When monoclinic Pb2SnI6 [C2/m, #12] is calculated with r2SCAN+rVV10, the density is 5.682 g/cm³, the mean distance to the nearest neighbour is 3.208 Å, the lattice constant a is 19.28 Å, the lattice constant b is 4.531 Å, the lattice constant c is 8.822 Å and the β of the conventional cell is 100.9 °.
When Na2ZnSiTe4 [I-4] is calculated with r²SCAN, the density is 4.106 g/cm³, the mean distance to the nearest neighbour is 2.691 Å, the lattice constant a is 7.161 Å, the lattice constant c is 10.25 Å and the mean distance from the Te site to its 2 nearest neighbours is 2.580 Å.
We ran HSE06 on monoclinic BaMgPtO3 [C2/m, #12] and found that its density is 7.591 g/cm³, its mean distance to the nearest neighbour is 2.078 Å, its lattice constant a is 12.62 Å, its lattice constant b is 3.980 Å, its lattice constant c is 7.629 Å and its β of the conventional cell is 112.5 °.
We ran r²SCAN on cubic YZrLi2 [Fm-3m, #225] and found that its density is 3.605 g/cm³, its mean distance to the nearest neighbour is 3.073 Å, its lattice constant a is 7.097 Å and its mean distance from the Li site to its 8 nearest neighbours is 3.073 Å.
We ran r²SCAN on orthorhombic Sr4OSe3 [Pmmm, #47] and found that its density is 4.545 g/cm³, its mean distance to the nearest neighbour is 2.920 Å, its lattice constant a is 4.192 Å, its lattice constant b is 6.112 Å, its lattice constant c is 8.604 Å and its mean distance from the O site to its 6 nearest neighbours is 2.877 Å.
We ran PBEsol on cubic LiPtGa2 [Fm-3m, #225] and found that its density is 10.05 g/cm³, its mean distance to the nearest neighbour is 2.636 Å, its lattice constant a is 6.088 Å and its mean distance from the Ga site to its 8 nearest neighbours is 2.636 Å. Experiment gives LiPtGa2 (Fm-3m) a = 6.055 Å (filled CaF2 type).
When monoclinic ordered GaTa0.5Nb0.5O4 [Cm, #8] is calculated with r²SCAN, the density is 6.024 g/cm³, the mean distance to the nearest neighbour is 1.885 Å, the lattice constant a is 12.49 Å, the lattice constant b is 3.798 Å, the lattice constant c is 6.610 Å and the β of the conventional cell is 107.9 °.
When tetragonal Hf2Ni2GaSb [I-42d, #122] is calculated with HSE06, the density is 10.43 g/cm³, the mean distance to the nearest neighbour is 2.552 Å, the lattice constant a is 5.966 Å, the lattice constant c is 11.91 Å and the mean distance from Ga to its 4 nearest neighbours is 2.589 Å.
When La2PtMgN [P4/mmm] is calculated with r²SCAN, the density is 7.909 g/cm³, the mean distance to the nearest neighbour is 2.501 Å, the lattice constant a is 5.102 Å, the lattice constant c is 4.123 Å and the mean distance from the Mg site to its 2 nearest neighbours is 2.062 Å.
We ran r²SCAN on LaScN2 [R3m] and found that its density is 5.947 g/cm³, its mean distance to the nearest neighbour is 2.428 Å, its lattice constant a is 3.451 Å, its lattice constant c is 68.82 Å and its mean distance from the La site to its 6 nearest neighbours is 2.563 Å.
When LiBaInBi2 [I-4m2] is calculated with r²SCAN, the density is 7.007 g/cm³, the mean distance to the nearest neighbour is 3.144 Å, the lattice constant a is 4.651 Å, the lattice constant c is 14.84 Å and the mean distance from the In site to its 8 nearest neighbours is 3.139 Å.
We ran r²SCAN on monoclinic MgAsSe2Br [C2/m, #12] and found that its density is 4.408 g/cm³, its mean distance to the nearest neighbour is 2.527 Å, its lattice constant a is 13.20 Å, its lattice constant b is 3.802 Å, its lattice constant c is 10.12 Å and its β of the conventional cell is 90.02 °.
We ran PBEsol on tetragonal ordered YOCl0.5Br0.5 [P4mm, #99] and found that its density is 4.933 g/cm³, its mean distance to the nearest neighbour is 2.500 Å, its lattice constant a is 3.807 Å and its mean distance from the Y site to its 4 nearest neighbours is 2.212 Å.
We ran r²SCAN on trigonal TiSi5C6 [P3m1, #156] and found that its density is 3.343 g/cm³, its mean distance to the nearest neighbour is 1.899 Å, its lattice constant a is 3.109 Å, its lattice constant c is 15.44 Å and its mean distance from the Ti site to its 4 nearest neighbours is 2.002 Å.
When tetragonal Pb3ZnS4 [P4/mmm, #123] is calculated with r²SCAN, the density is 6.840 g/cm³, the mean distance to the nearest neighbour is 2.636 Å, the lattice constant a is 4.148 Å, the lattice constant c is 11.50 Å and the mean distance from the Zn site to its 6 nearest neighbours is 2.757 Å.
We ran r²SCAN on Cs2RbKH4 [Cmmm] and found that its density is 2.808 g/cm³, its mean distance to the nearest neighbour is 3.049 Å, its lattice constant a is 8.697 Å, its lattice constant b is 12.34 Å, its lattice constant c is 4.345 Å and its mean distance from Rb to its 6 nearest neighbours is 3.127 Å.